Calculated properties

SevenNet-0 (machine-learned potential) run on IrRuCl6, sheet, -1% uniaxial strain along a shortest lattice vector finished: energy relative to the unstrained cell = 0.283 meV/atom, uniaxial stress, positive in tension = -0.226 N/m
Tersoff (force field) run on moissanite-6H (carborundum), (11-20) plane strained biaxially by +2.4%, remaining dimensions unchanged finished: energy relative to the unstrained cell = 20.40 meV/atom, mean in-plane stress, positive in tension = 12.51 GPa
PET-OMat-S (machine-learned potential) run on MnFeNi6 in P4/mmm, #123, under biaxial strain of +1.2% in the (110) plane finished: energy relative to the unstrained cell = 3.564 meV/atom, mean in-plane stress, positive in tension = 4.229 GPa
GGA-PBE run on Pb3Zr2TiO9 in Cm, #8, [001] axis strained by +2.25%, remaining dimensions unchanged finished: energy relative to the unstrained cell = 4.187 meV/atom, uniaxial stress, positive in tension = 4.165 GPa
CHGNet 0.3.0+D3(BJ) (machine-learned potential) run on ScAlN2 in R-3m, #166, under biaxial strain of +2% in the (0001) plane finished: energy relative to the unstrained cell = 8.002 meV/atom, mean in-plane stress, positive in tension = 6.563 GPa
PBEsol+D3(BJ) run on chalcopyrite CGSe in I-42d, #122, [001] axis strained uniaxially by -1% finished: energy relative to the unstrained cell = 0.336 meV/atom, uniaxial stress, positive in tension = -0.490 GPa
ADP (force field) run on fcc nickel, shear strain of +0.75% between the [110] and [001] directions finished: energy relative to the unstrained cell = 0.248 meV/atom, shear stress = 0.972 GPa
PET-OMAD-S (machine-learned potential) run on SnSiO4 in P21/c, +1.2% biaxial strain in the (001) plane finished: energy relative to the unstrained cell = 3.227 meV/atom, mean in-plane stress, positive in tension = 4.326 GPa
PET-OMat-S (machine-learned potential) run on MgCdTe2 in R3m, #160, under biaxial strain of +1.5% in the (0001) plane finished: energy relative to the unstrained cell = 3.212 meV/atom, mean in-plane stress, positive in tension = 0.952 GPa
PET-OMat-S (machine-learned potential) run on Mn2PtNi5 in Cmmm, #65, [100] axis strained by +2%, remaining dimensions unchanged finished: energy relative to the unstrained cell = 3.569 meV/atom, uniaxial stress, positive in tension = 4.713 GPa
CHGNet 0.3.0 (machine-learned potential) run on Ti6CN5 in P2/m, #10, (001) plane strained biaxially by +2.4%, remaining dimensions unchanged finished: energy relative to the unstrained cell = 19.24 meV/atom, mean in-plane stress, positive in tension = 12.30 GPa
AM05 run on Au2BiScO4 in P-3m1, -0.75% biaxial strain in the (0001) plane finished: energy relative to the unstrained cell = 0.693 meV/atom, mean in-plane stress, positive in tension = -0.969 GPa
Stillinger-Weber (force field) run on zinc-blende ZnS in F-43m, #216, [111] axis strained uniaxially by +0.8% finished: energy relative to the unstrained cell = 0.251 meV/atom, uniaxial stress, positive in tension = 0.413 GPa
PET-OMat-S+D3(BJ) (machine-learned potential) run on Mg2Zn2S3Se in Amm2, +2% biaxial strain in the (100) plane, other dimensions held finished: energy relative to the unstrained cell = 7.830 meV/atom, mean in-plane stress, positive in tension = 2.769 GPa
PET-OMat-S (machine-learned potential) run on PbSO3 (lead sulphite) in P2_1/m, #11, [001] axis strained uniaxially by -1% finished: energy relative to the unstrained cell = 0.220 meV/atom, uniaxial stress, positive in tension = -0.469 GPa
PET-OMat-S (machine-learned potential) run on Fe8Co5Pd3 in Cmm2, -3% biaxial strain in the (001) plane finished: energy relative to the unstrained cell = 18.90 meV/atom, mean in-plane stress, positive in tension = -7.900 GPa
Tersoff (force field) run on wurtzite SiGe, (11-20) plane strained biaxially by +2.4%, remaining dimensions unchanged finished: energy relative to the unstrained cell = 15.38 meV/atom, mean in-plane stress, positive in tension = 4.578 GPa
PET-OMat-S (machine-learned potential) run on TiMo2CrB4 in Amm2, #38, (100) plane strained biaxially by +2%, remaining dimensions unchanged finished: energy relative to the unstrained cell = 14.46 meV/atom, mean in-plane stress, positive in tension = 11.16 GPa
LDA run on MoSSe, sheet, +6% biaxial strain in its plane finished: energy relative to the unstrained cell = 96.25 meV/atom, mean in-plane stress, positive in tension = 7.755 N/m
RPBE+D3 run on SnSi2C3 in P3m1, #156, under biaxial strain of -2% in the (0001) plane finished: energy relative to the unstrained cell = 13.84 meV/atom, mean in-plane stress, positive in tension = -8.854 GPa
GGA-PBE run on SrPbRu2O6 in I-42m, #121, (100) plane strained biaxially by +2.4%, remaining dimensions unchanged (remark: doubtful) finished: energy relative to the unstrained cell = 15.05 meV/atom
r²SCAN run on Na2H3CO4F in P2_1/m, #11, (010) plane strained biaxially by +2%, remaining dimensions unchanged finished: energy relative to the unstrained cell = 2.201 meV/atom, mean in-plane stress, positive in tension = 2.280 GPa
PET-MAD-S 1.6 (machine-learned potential) run on ScInN2 in P4/mmm, #123, [100] axis strained uniaxially by -1% finished: energy relative to the unstrained cell = 1.297 meV/atom, uniaxial stress, positive in tension = -3.493 GPa
TPSS run on Pb2SSe in R-3m, #166, under biaxial strain of +4.5% in the (0001) plane finished: energy relative to the unstrained cell = 23.76 meV/atom, mean in-plane stress, positive in tension = 2.916 GPa